DFT results

SevenNet-0 (machine-learned potential) predicts that Zr3GaN (zirconium gallium nitride) [Cmcm, no. 63] has a volume of 17.3 Å3/atom.